dehydrated amorphous SiO2 surface exposing strained silicon atoms and bearing 1.4 free OH groups per square nanometer, O atom (in C5H9O2; bonded to C; accepting an H bond from O) of reacted tBuCOOH (split into C5H9O2 (on Si) and H (on O)), coverage 0.69 per nm²
functional: r2SCAN+rVV10
remark: one small patch, and a learned potential made the glass; the surface is metastable, as it has a lower form; other products may be lower
internuclear distance of the oxygen-carbon bond: 1.21 angstrom
hydrogen-bond distance to the H of the donor O–H group: 2.01 angstrom
height along the surface normal, measured from the adsorbate-free slab's topmost heavy atom: 0.8 angstrom